Simulation summary

initially clean RuAl(110) after adsorption of 4.0 O atoms per nm², simulation cell with a 1.00 nm² cross-section parallel to the surface by RPBE//r2SCAN+rVV10 (remark: r2SCAN+rVV10 missed its lab check on level shifts; r2SCAN+rVV10's magnetism here may be an artefact; this coverage is unstable against its neighbours, or a lower structure was missed) => work function 5.00 eV, change in work function from the unmodified surface 0.41 eV
epitaxial Cu film lattice-matched in plane to the bare ZrN(100) substrate, coverage of 1 monolayer by r2SCAN+rVV10 => work function 5.06 eV, shortest distance from the first layer to substrate N 1.99 Å, Bader charge per atom of the first layer -0.12 e, magnitude of the top layer's Hirshfeld spin moment per atom 0.00 μB, top layer's d-band centre relative to the Fermi level -2.39 eV